Compound & Space group & Theory & Formation energy per atom [eV/atom] \\
\hline
tetragonal LiZn2GaSe4 & I-42m, No. 121 & SevenNet-l3i5 (machine-learned potential) & -0.81 \\